First-principles data

At the ωB97M-V//ωB97X-D3(BJ) level, the gas-phase dissociative ionization e⁻ + ScCp2 → ScCp + Cp⁺ + 2 e⁻ (remark: not checked against measurements) shows an Eth (thermochemical, 0 K) of 12.88 eV. At the HISS level, a vacancy on the O sublattice (V_{O}) in beta-Ga₂O₃ [No. 12] (on the O site with 3 Ga neighbours at a mean 1.91 Å, net spin 0 μB at charge +2 and 1 μB at charge +1, in a metastable form at charge +2) (remark: one charge is never the lowest (negative U); the host also self-traps holes; such values missed their lab check) shows a vertical luminescence energy for valence-band hole capture, initial defect charge +1 of 1.90 eV. According to G₀W₀@r²SCAN + r²SCAN relaxation energies, As on N's site in InAl7N8 [Cm] (an ordered alloy, on the 2a site with 4 Al neighbours at a mean 1.94 Å) (remark: the host's gap may be too narrow; not converged with the cell's size; not checked against measurements) has a (+/0) CTL above the VBM of 1.27 eV. According to r²SCAN + T-matrix and Boltzmann transport, a Pt-on-Ga substitution (Pt_{Ga}) in GaN (neutral, 3 unpaired electrons, 1e20 defects/cm³) (remark: this method missed its lab check; leaves out scattering by the defect's spin or reorientation) has an avg. phonon-defect scattering rate (ΔIFC only, f = 1 THz) of 0.044 ns⁻¹, an avg. phonon-defect scattering rate (ΔIFC only, f = 1.5 THz) of 0.27 ns⁻¹, an avg. phonon-defect scattering rate (ΔIFC only, f = 2 THz) of 1.2 ns⁻¹, an avg. phonon-defect scattering rate (ΔIFC only, f = 3 THz) of 54 ns⁻¹, an avg. phonon-defect scattering rate (ΔIFC only, f = 4 THz) of 67 ns⁻¹ and an avg. phonon-defect scattering rate (ΔIFC only, f = 6 THz) of 47 ns⁻¹. According to HSE06-D3(BJ)//r²SCAN+rVV10, the reaction O-H* + RuCp2 → O-Ru(C5H5)* + CpH (RuCp2 = bis(cyclopentadienyl)ruthenium) on wurtzite CoO(0001) with 5.7 bridging OH per nm² (a model of cobalt's native oxide) (1.40 nm² cell) (remark: r2SCAN+rVV10 missed its lab check on barriers) has a transition-state energy relative to the adsorbed state of 2.18 eV and an ETS relative to the separated reactants of 1.41 eV. At the r²SCAN+rVV10 level, MeOH adsorbed on fluorinated α-Al2O3(0001), with 15.3 bridging F per nm² (coverage 0.73 per nm², intact) shows a shortest adsorbate-surface O(ads)···Al(surf) contact (non-bonded) of 3.12 Å, a largest change in C–H bond distance upon adsorption of -0.007 Å, a largest change in C–O bond distance upon adsorption of 0.004 Å and a largest change in O–H bond distance upon adsorption of 0.001 Å. At the DD-r²SCAN level, the Ti–H complex (Ti_{Hf}–Hᵢ) in monoclinic HfO₂ [No. 14] (in its lowest form at each charge) (remark: the pair may not be bound; not checked against measurements) shows a defect relaxation volume in charge state -2 at EF = E_VBM of 4.2 Å^3 and a relaxation volume of the defect with charge -2, electron chemical potential at the CBM of 1.7 Å^3. At the r2SCAN meta-GGA level, substitutional Te solute on the Ir site at a coherent (111) twin boundary in Ir [No. 225] shows a Q_Bader(Te), site nearest the fault plane of 0.72 e, a shortest interatomic distance from Te at the site adjacent to the fault plane (closest site) of 2.768 Å, a Bader charge of Te far from the fault of 0.72 e, a Te nearest-neighbour distance far from the fault plane of 2.756 Å and a defect relaxation volume away from the fault, in the bulk-like region of 5.9 Å^3.